DFT results

## amorphous form of InGaZnO$_{4}$, In atom (bonded to 6 O; 2.98 Å from the defect) at an O vacancy holding two H (charge +2; as one H on metal and a hydroxyl; the missing O was bonded to 1 In, 1 Ga and 1 Zn; nearest metals Zn at 1.9 Å, Ga at 2.0 Å, In at 2.5 Å, Ga at 2.7 Å and Ga at 3.1 Å)
r2SCAN results
remark: not checked against measurements; a learned potential made the glass; without the cell's charged background, about 0.2 eV higher per unit of positive charge; with the core hole its sign may differ
initial-state In 1s binding-energy shift (relative to its element's mean in the defect-free film): -0.09 eV
initial-state In 1s binding-energy shift (relative to the same atom without the defect): 0.03 eV

## silanol-terminated SiO$_{2}$ (α-cristobalite, (101) face) with 4.9 single ≡Si–OH sites per nm², N atom (in C6H16NSi; bonded to 2 C and Si; accepting an H bond from O) of the adsorbed product of the step O-H* + SiMe3(NEt2) → O-SiMe2(NEt2)* + CH4, surface coverage 0.61 nm⁻²
PBEsol ΔSCF on r2SCAN+rVV10 geometries results
remark: its lab check passed, but had no case like this; the product may have lower forms
core-level N 1s binding energy (from the vacuum level of the adsorbate-free surface, calibrated to one measured line): 404.35 eV

## Si (silicon), Gd at a substitutional site (Gd$_\text{Si}$), atoms exchanged with reservoirs of the pure elements
rev-vdW-DF2 with HSE06 band edges results
remark: not converged with the cell's size; the guest's 4f shell is frozen; not checked against measurements
formation energy with Fermi level in mid gap: 2.32 eV
most stable charge with Fermi level in mid gap: 0.00 e

## ring cleavage of cyclo[BBB]* to give BBB* on the (321) facet of Mo
r2SCAN+rVV10//rev-vdW-DF2 results
remark: the same calculation in rev-vdW-DF2 missed its lab check
activation barrier from the adsorbed reactant: 0.13 eV

## hydroxylated (-111) face of monoclinic-phase HfO$_{2}$ bearing 2.3 terminal and 2.3 bridging OH groups per square nanometer, Cl atom (in Cl5Si2; bonded to Si; Cl-Si 2.17 Å) of reacted Si2Cl6 (split into Cl5Si2 (on Hf and O) and Cl (on Hf)), surface coverage 0.76 nm⁻²
HSE06 ΔSCF on r2SCAN+rVV10 geometries results
remark: its lab check passed, but had no case like this; other products may be lower
core-level Cl 2p3/2 binding energy (from the vacuum level of the adsorbate-free surface, calibrated to one measured line): 203.31 eV

## an adlayer of CO on N-terminated ε-TaN(10-11), 1.12 nm² cell
rev-vdW-DF2 results
remark: not checked against measurements; at best metastable in rev-vdW-DF2; lies above a mixture of thinner and denser layers in rev-vdW-DF2
mean adsorption energy per adsorbate (negative if bound) (11.6 per nm²): -1.05 eV
mean adsorption energy per adsorbate (negative if bound) (12.5 per nm²): -0.95 eV

## Ru(0001) (clean surface), bis(ethylcyclopentadienyl)ruthenium adsorbed on a full inhibitor layer of diethyl disulfide (bound by Et2S2 → 2 C2H5S*; 2.5 per nm²), less one molecule per cell,, at a gas pressure of 10 Pa, in a 1.57 nm² simulation cell
transition-state theory on r2SCAN+rVV10 results
remark: not checked against measurements; with estimated vibrations
log10 of the equilibrium fractional coverage by the intact molecule, ignoring reactions (250 °C): -2.6

## amorphous Si$_{3}$N$_{4}$, surface groups: 4.3 NH$_{2}$/nm² + 4.3 NH/nm², reaction [C2H3O2]* + Mo(C6H6)2 → [C2H3O2]Mo(C6H6)* + C6H6 at a full inhibitor layer of acetic acid (bound by AcOH + NH2* → C2H3O2* + NH3; 4.3 per nm²), less one molecule per cell,, at a gas pressure of 10 Pa, in a 1.16 nm² simulation cell
transition-state theory on r2SCAN+rVV10 results
remark: not checked against measurements; a structure isn't fully relaxed; from a constrained structure, not a true saddle; its edge-sharing tetrahedra may be unusually reactive; one patch of a glass that a learned potential made; the slab has a lower form; the true top may be higher; with estimated vibrations
log10 of the reaction probability per collision (250 °C): -4.0

## gaseous BCl2(Me-amd), name: dichloro(N,N'-dimethylacetamidinato)borane
ωB97M-V//ωB97X-D3(BJ) results
N 2p share of the orbital emptied by vertical ionization: 80 %
H 1s share of the orbital emptied by vertical ionization: 10 %
Cl 3p share of the orbital emptied by vertical ionization: 5 %
root-mean-square radius of the orbital emptied by vertical ionization: 1.8 Å

## amorphous SiOCN containing 11 atomic percent hydrogen (modeled as Si$_{40}$O$_{40}$N$_{18}$C$_{10}$H$_{14}$), reaction Si-C + H2 → Si-H + H-C of one molecule with one Si-C bond, at one 1.84 Å bond picked as typical, with the attacked Si bonded to 1 O, 2 N and 1 C, and the leaving C to 2 H and 2 Si at angles of 106°, 113° and 114° to the bond, before the molecule comes
r2SCAN+rVV10 results
remark: the glass is a bond-switching model
Bader charge of the attacked Si: 3.07 e
Bader charge of the leaving C: -1.51 e

## one Ag atom on a freestanding ML h-BN membrane with a double-vacancy (DV) defect, at its adsorption site
r2SCAN+rVV10 results
Bader charge of Ag: 0.24 e
Hirshfeld moment of Ag: 0.16 μB
net spin moment: 1 μB
shortest Ag-N distance: 2.06 Å
shortest Ag-B distance: 2.08 Å

## wurtzite GaN with 8.33% Zn and 8.33% Sn on the cation sublattice, zero pressure, one Ga$_{40}$Zn$_{4}$Sn$_{4}$N$_{48}$ SQS
r2SCAN+rVV10 results
remark: not checked against measurements
static permittivity perpendicular to c (at fixed strain): 10.18
static permittivity along c (at fixed strain): 11.53

## reaction Ti(N(CH3)2)2Cl2* + Al* → Ti(N(CH3)2)2Cl* + AlCl* on Al-terminated γ-TiAl(110)
optB88-vdW//rev-vdW-DF2 results
remark: the same calculation in rev-vdW-DF2 missed its lab check
activation barrier from the separately adsorbed reactants: 0.44 eV

## 2H-MoTe2 (P63/mmc) with Nb on 3.12% of the Mo sites (4.1×10²⁰ cm⁻³), bulk layered crystal, periodic array of neutral dopants, at the undoped r2SCAN+rVV10 lattice, no spin-orbit coupling
LAK on r2SCAN+rVV10 geometries results
remark: not checked against measurements
shift of the valence band edge on doping (aligned at the host's cores): 0.040 eV
spectral weight kept by the valence band edge: 97 %
share of the valence band edge on Nb: 2.7 %
shift of the conduction band edge on doping (aligned at the host's cores): 0.020 eV
spectral weight kept by the conduction band edge: 99 %
share of the conduction band edge on Nb: 0.9 %

## isolated neutral V–Ag atom pair, zero of energy at infinitely separated atoms, lowest electronic state obtained
scalar-relativistic ωB97M-V results
remark: not checked against measurements
interaction energy (2 Å apart): 0.695 eV
interaction energy (2.2 Å apart): -0.709 eV
interaction energy (2.4 Å apart): -1.290 eV

## Cu_Al defect 2.1 Å beneath the Al/Co-terminated (110) surface of CoAl
BEEF-vdW on rescaled rev-vdW-DF2 geometries results
remark: the same calculation in rev-vdW-DF2 missed its lab check on pure metals
substitution energy (Cu taken from solid Cu, Al returned to solid Al): 1.89 eV
segregation energy (from the like site 4.1 Å deep, negative if this site is favored): 0.08 eV

## AlF$_{3}$ (bulk) (space group R-3c), etch reaction AlF3(s) + 3 NH3(g) → Al(NH2)3(g) + 3 HF(g)
rev-vdW-DF2//r2SCAN+rVV10 results
remark: only r2SCAN+rVV10 has a lab check's verdict
overall reaction energy per atom removed: 5.78 eV

## isolated neutral K–Ge atom pair, for the lowest-energy unrestricted determinant found
scalar-relativistic CCSD(T) results
remark: unlike r2SCAN's
net number of unpaired spins (0.3 Å apart): 1
net number of unpaired spins (0.5 Å apart): 1

## zinc-blende GaSb (space group F-43m), Al on Ga's site, neutral
HSE06 (partly with r2SCAN force constants) + T-matrix and Boltzmann transport results
remark: the same calculation in r2SCAN missed its lab check
threshold defect concentration (lowering the lattice thermal conductivity at 300 K by 10%): 9.6e+19 cm⁻³

## Ge(111), with one H on each top Ge atom, after replacing 2.4 H per nm² by I, reaction H(surface) + HI(g) → I(surface) + H2(g), 1.25 nm² cell
r2SCAN+rVV10 results
remark: this method missed its lab check on metals
mean reaction energy (from zero up to this coverage): -1.06 eV
mean reaction energy (from 0.8 per nm² up to this coverage): -1.06 eV

## fluorite-type cobalt disilicide, P–vacancy complex (P$_\text{Si}$–V$_\text{Si}$), in the lowest-energy configuration along its migration path
r2SCAN results
remark: not checked against measurements
lowest principal value of the elastic dipole (positive if it expands the crystal): -8.5 eV
middle principal value of the elastic dipole (positive if it expands the crystal): -7.8 eV
highest principal value of the elastic dipole (positive if it expands the crystal): -6.9 eV

## non-crystalline In-Zn oxide of metal composition In:Zn = 1:2, Zn atom (bonded to 5 O at 1.99 to 2.21 Å), pristine structure from quench run 2
LAK on r2SCAN geometries results
remark: such values missed their lab check; a learned potential made the glass
quadrupole coupling C_Q of ⁶⁷Zn: 12.1 MHz

## gas-phase dissociation SiMe3(OMe) → SiMe2(OMe) + CH3
r2SCAN-D4//ωB97X-D3(BJ) results
remark: not checked against measurements
bond dissociation energy at 0 K: 3.65 eV

## AlN(0001) surface with three quarters of its outermost Al atoms capped by OH and the remainder by H$_{2}$O, etch step *Al + *OH + HF(g) + NH3(g) → *Al-F + H2O(g) + NH3(g) (HF turning OH into H2O, with NH3 as the proton's relay), cell area 1.00 nm²
r2SCAN+rVV10 results
remark: one edge is a state of the slab's back; the polar slab has an unscreened field; the surface is metastable, as it has a lower form
highest occupied level of the slab (before the step, relative to vacuum): -6.93 eV
lowest unoccupied level of the slab (before the step, relative to vacuum): -3.46 eV

## Ir(MeCp)(cod) adsorbed on Ir(111) precovered with 1.2 (MeCp) per nm², 1.61 nm² cell, cod: 1,5-cyclooctadiene
RPBE//rev-vdW-DF2 results
remark: the same calculation in rev-vdW-DF2 missed its lab check on clean surfaces; it binds differently on the clean surface
change in adsorption energy from the clean surface (positive if weaker): 0.13 eV

## clean C54-TiSi$_{2}$(001), reaction [C4H7O]* + Ru(tmm)(CO)3 → [C4H7O]Ru(tmm)(CO)2* + CO (Ru(tmm)(CO)3 = tricarbonyl(trimethylenemethane)ruthenium) at a full inhibitor layer of butanal (bound by butanal → C4H7O* + H*; 3.8 per nm²), less one molecule per cell,, at a gas pressure of 10 Pa, in a 1.57 nm² simulation cell
transition-state theory on r2SCAN+rVV10 results
remark: not checked against measurements; a spectator ligand has slipped on or left its metal; the slab has a lower form; with estimated vibrations
Arrhenius activation energy of the reaction from the adsorbed state (250 °C): 1.68 eV
log10 of the prefactor of the reaction from the adsorbed state in s⁻¹ (250 °C): 11.4
log10 of the rate constant of the reaction from the adsorbed state in s⁻¹ (250 °C): -4.8
log10 of the reverse rate constant in s⁻¹ (250 °C): 12.1
Arrhenius activation energy of desorption of the gaseous product (250 °C): 0.41 eV
log10 of the prefactor of desorption of the gaseous product in s⁻¹ (250 °C): 15.6

## 4H-silicon carbide, substitutional O on the C site (O$_\text{C}$), ground-state structure at each charge state q
r2SCAN results
remark: not checked against measurements
relaxation volume (charge 0): 2.8 Å³
slope of the formation energy with tensile biaxial strain in the (001) plane (charge 0): -39 meV/%
slope of the formation energy with tensile strain under uniaxial stress along [100] (charge 0, minimum over orientations): -79 meV/%
slope of the formation energy with tensile strain under uniaxial stress along [100] (charge 0, maximum over orientations): 113 meV/%

## product complex of the gas-phase protolysis CoCp(CO)2 + HCl → CoCl(CO)2 + CpH, in the singlet electronic state
ωB97X-D3(BJ) results
entropy at 298 K and 1 bar relative to the separated reactants: -155.8 J/(mol K)
total Hirshfeld charge on the first reactant's atoms: 0.29 e

## RP-structured Sr$_{4}$Ti$_{3}$O$_{10}$, (001) film clamped to the lattice of SrRuO3, space group I4/mmm, the ideal Ruddlesden-Popper cell's axes a ≤ b, single domain at 0 K and fixed strain
r2SCAN+rVV10 with PBEsol's Born charges and ε∞ results
remark: this method missed its lab check; functionals disagree on whether it's polar
mean static permittivity: 560
static permittivity normal to the film: 36.1
static permittivity along a: 820
static permittivity along b: 820
static permittivity along c: 36.1

## amorphous mixed oxide of indium, gallium and zinc in the atomic proportions 1:3:2, O atom (bonded to 1 In, 1 Ga and 2 Zn; 2.96 Å from the defect) at interstitial H (charge +1; as a hydroxyl; nearest metals Zn at 2.5 Å, In at 2.7 Å, Zn at 2.8 Å, Ga at 3.0 Å and Zn at 3.0 Å)
r2SCAN results
remark: such values missed their lab check; a learned potential made the glass
quadrupole coupling C_Q of ¹⁷O: -4.42 MHz
field-gradient asymmetry η: 0.63

## a single Ru adatom on Cu(100) with Ni in a quarter of its top layer
transition-state theory on PBEsol with r2SCAN+rVV10's prefactor results
remark: not checked against measurements; the added element's arrangement is assumed
rate per path of hopping in the easiest direction (25 °C): 4.5e-10 s⁻¹
rate per path of hopping in the easiest direction (100 °C): 1.2e-05 s⁻¹
rate per path of hopping in the easiest direction (250 °C): 1.3 s⁻¹
rate per path of hopping in the easiest direction (400 °C): 780 s⁻¹

## surface reaction O$_{3}$_ads → O$_{2}$_ads + O_ads on Rh(111) with 4.0 × 10¹⁴ cm⁻² of preadsorbed Cl, supercell area of 1.01 nm²
rev-vdW-DF2 results
remark: not checked against measurements; an adsorbed state may be short-lived; it may split as it lands
reaction energy (each species adsorbed separately): -2.26 eV